Simulation summary

r2SCAN+rVV10 predicts that As1 Cd2 I1 Sb2(110) (space group C2/c) has an IP of 5.0 eV.
PBEsol predicts that Ga4 In3 Sr11 (space group Fm-3m) has a ΔEf of -0.4 eV per atom.